splitting of chemisorbed SiBr$_{3}$I into adsorbed SiBr$_{2}$I and a bromine adatom on Si-terminated C54-type TiSi$_{2}$(111) was studied in RPBE//rev-vdW-DF2 (remark: the reactant is unbound in this method, so this means little), where its E$_{a}$ from the adsorbed reactant equals 0.48 eV.
AlH$_{2}$I* ⟶ AlH$_{2}$* + I* at the Al-terminated (110) facet of γ-phase TiAl was studied in RPBE//rev-vdW-DF2 (remark: a bond is so stretched that an adsorbate may be little more than its pieces), where its E$_{a}$ from the adsorbed reactant equals 0.36 eV.
cleavage of chlorine from surface-bound AlH$_{3}$Cl, with AlH$_{3}$ and Cl both staying adsorbed, on θ-CuAl$_{2}$(001) terminated by aluminum was studied in RPBE//rev-vdW-DF2, where its E$_{a}$ from the adsorbed reactant equals 0.31 eV.
Within RPBE//rev-vdW-DF2, the reaction Rh(acac)(cod)* → Rh(cyclo[CH2CH2CHCHCH2CHCHCH])(acac)* + H* on Rh(111) precovered with 10.2 H per nm² (1.57 nm² cell, acac: acetylacetonate, cod: 1,5-cyclooctadiene) (remark: the reactant is unbound in this method, so this means little) is found to have an E$_{a}$ from the adsorbed reactant of 1.27 eV.